Computed values

PBEsol gives Sc3FeO [Pm-3m] (-1.5% biaxial strain in the (111) plane) a density of states within about 0.2 eV of the Fermi energy of 1.090 states/eV per atom, a spin polarization near the Fermi level of 18.84 %, a maximum atom-resolved spin moment of 2.111 μ_B, a strain-induced change in total energy of 4.633 meV per atom and an average of the two in-plane principal stresses (tension taken as positive) of -3.301 GPa. SCAN+rVV10 predicts that cubic ScTiCo₄ [No. 216] (using the ScHfCo₄ cell parameters) (remark: doubtful) has a density of states within about 0.2 eV of the Fermi energy of 0.724 states/eV per atom, a spin polarization near the Fermi level of -11.53 % and a maximum atom-resolved spin moment of 1.294 μ_B. HSE06 gives orthorhombic CaNiPd [No. 74] a density of states within about 0.2 eV of the Fermi energy of 0.336 states/eV per atom. optB88-vdW gives ZrTaMo2 [Fm-3m] a density of states within about 0.2 eV of the Fermi energy of 1.154 states/eV per atom and an average Fermi velocity of 5.174 10⁵ m/s. r2SCAN+SOC gives orthorhombic VMoIrAu [No. 47] (using the VMoIrRh cell parameters) a density of states within about 0.2 eV of the Fermi energy of 0.650 states/eV per atom and an average Fermi velocity of 3.849 10⁵ m/s. HSE12 predicts that tetragonal Co₂AgAl₃ [No. 123] has a density of states within about 0.2 eV of the Fermi energy of 0.259 states/eV per atom. HSE06 gives Ti3Ge [Pm-3m] a density of states within about 0.2 eV of the Fermi energy of 0.637 states/eV per atom and an average Fermi velocity of 3.183 10⁵ m/s. LDA gives orthorhombic Cs₂VI₃F [No. 71] (under uniaxial strain of +3% in the [010] direction) a density of states within about 0.2 eV of the Fermi energy of 0.461 states/eV per atom, a spin polarization near the Fermi level of 100 % and a maximum atom-resolved spin moment of 2.618 μ_B. HSE06 gives orthorhombic NiAsS (nickel sulfarsenide) [No. 31] a density of states within about 0.2 eV of the Fermi energy of 0.477 states/eV per atom. r²SCAN gives cubic MoVW₂ [No. 216] a density of states within about 0.2 eV of the Fermi energy of 0.430 states/eV per atom, an average Fermi velocity of 7.340 10⁵ m/s, a Drude plasma energy ħω_p averaged over directions of 7.143 eV and a directionally averaged resistivity–mean free path product of 8.457 10⁻¹⁶ Ω m². r²SCAN predicts that CaCuO2 [P4/mmm] (+0.75% uniaxial strain along [110]) has a density of states within about 0.2 eV of the Fermi energy of 0.174 states/eV per atom, an average Fermi velocity of 6.778 10⁵ m/s, a strain-induced change in total energy of 0.675 meV per atom and a uniaxial stress (tension positive) of 2.492 GPa. r²SCAN predicts that YPd3Al2 [P6/mmm] has a density of states within about 0.2 eV of the Fermi energy of 0.475 states/eV per atom, a Drude plasma energy ħω_p averaged over directions of 5.625 eV, a basal-plane Drude plasma energy ħω_p of 3.980 eV, an intraband plasma frequency ω_p (E ∥ c) of 7.953 eV, a directionally averaged resistivity–mean free path product of 11.47 10⁻¹⁶ Ω m² and a (ρλ)_ab of 18.08 10⁻¹⁶ Ω m². TPSS predicts that cubic Co₃PtN [No. 221] has a density of states within about 0.2 eV of the Fermi energy of 0.976 states/eV per atom, a spin polarization near the Fermi level of -72.09 % and a maximum atom-resolved spin moment of 1.567 μ_B. N12 predicts that NiZn5 [R32] has a density of states within about 0.2 eV of the Fermi energy of 0.318 states/eV per atom. rSCAN predicts that trigonal Sn₄Si₃C [No. 156] (+1.5% biaxial strain parallel to (0001)) has a density of states within about 0.2 eV of the Fermi energy of 0.085 states/eV per atom. TM gives rhombohedral BaAgZnIn [No. 160] a density of states within about 0.2 eV of the Fermi energy of 0.767 states/eV per atom and an average Fermi velocity of 3.917 10⁵ m/s.